DFT results

TiRuO3 (R3c, no. 161) (at 2.5 GPa) was studied in r2SCAN, where its conduction-band effective mass equals 1.39 m₀.

ordered GaP0.4As0.6 (I-4m2, no. 119) (-1% strain applied along the [100] axis) was studied in PBE, where its conduction-band effective mass equals 0.05 m₀.

Zn3S2Se (P3m1, no. 156) was studied in GLLB-SC, where its conduction-band effective mass equals 0.17 m₀.

ordered Hf0.75Ti0.25O2 (Immm, no. 71) (+2.25% (001) biaxial strain, out-of-plane dimension fixed) was studied in PBEsol (remark: doubtful), where its conduction-band effective mass equals 1.48 m₀.